Simulation summary

compound & space group & case & theory & remark & result \\
\hline
zinc-blende GaAs & F-43m & Cu on Ga's site next to N on As's site, charge -2, atom: Cu with 1 N at 2.10 Å and 3 As at 2.46 to 2.47 Å, part of the defect & r2SCAN & - & Bader charge of Cu (ground state) 0.35 e \\
bare Cu(111) slab & - & surface Cu atom (bonded to 9 Cu, and to N and Co of the adsorbate; 0.1 Å below the adsorbate-free surface's top heavy atom) beside intact adsorbed Co(CO)3(NO), surface coverage 1.14 nm⁻² & r2SCAN on r2SCAN+rVV10 geometries & - & Bader charge of Cu (ground state) 0.11 e; Bader charge of Cu (with the core hole, counting its charge) 0.58 e \\
Al$_{3}$Ni$_{2}$ & P$\bar{3}$m1 & vacancy-mediated Cu diffusion, substituting for Al, as a complex with a vacant Al site & r2SCAN & in the lowest pair an atom of Ni has filled the Al vacancy and left its own site empty & Bader charge of Cu (in the lowest state) -0.55 e; magnetic moment of Cu (in the lowest state) 0 μB; relaxation volume (in the lowest state) -10.3 Å³; shortest Cu-Ni distance (in the lowest state) 2.46 Å; shortest Cu-Al distance (in the lowest state) 2.60 Å \\
AlOs & Pm$\bar{3}$m & $\mathrm{Cu_{Al}}$ & r2SCAN & - & Bader charge of Cu 0.18 e; magnetic moment of Cu 0 μB; relaxation volume -1.6 Å³; shortest Cu-Os distance 2.56 Å; shortest Cu-Al distance 3.00 Å \\
CoSi$_{2}$ & Fm$\bar{3}$m & cleavage fracture on a (111) plane decorated with Cu_Co substitutional defects, CaF2-type structure, coverage 2.05 Cu nm⁻² or 1 per 4 2D primitive cells, neutral supercell, fracture between atomic layers separated by 1.53 Å, both surfaces Si-terminated, reference with Cu already in the crystal & r2SCAN & - & Bader charge of Cu -0.92 e; shortest Cu-Si distance 2.371 Å; expansion normal to the sheet 0.02 Å \\
TiSi & Pnma & $\mathrm{Cu_{Si}}$ & r2SCAN & - & Bader charge of Cu -1.20 e; magnetic moment of Cu 0 μB; relaxation volume 1.1 Å³; shortest Cu-Si distance 2.29 Å; shortest Cu-Ti distance 2.59 Å \\
Mo3Si & Pm-3n & Cu migration by the vacancy mechanism, on Mo's site, paired with a vacancy of Mo & r2SCAN & - & Bader charge of Cu (in the lowest state) -0.02 e; magnetic moment of Cu (in the lowest state) 0 μB; relaxation volume (in the lowest state) -7.5 Å³; shortest Cu-Si distance (in the lowest state) 2.52 Å; shortest Cu-Mo distance (in the lowest state) 2.76 Å \\
Cu2O & Pn-3m & Cl on O's site next to Cl on O's site, charge -2, atom: Cu with 1 O at 2.09 Å and 6 Cu at 2.41 to 2.69 Å, bonded to the defect's own Cu & r2SCAN & - & Bader charge of Cu (ground state) 0.21 e; change in the Bader charge of Cu (from the perfect crystal) -0.34 e \\